| Compound | Symmetry | System | Functional | Remark | Relaxation volume of one He interstitial [Å³] |
|---|---|---|---|---|---|
| monoclinic Pd7Al13 | Pm, No. 6 | interstitial He | DFT-r2SCAN | in a cell of 40 atoms | 4.1 |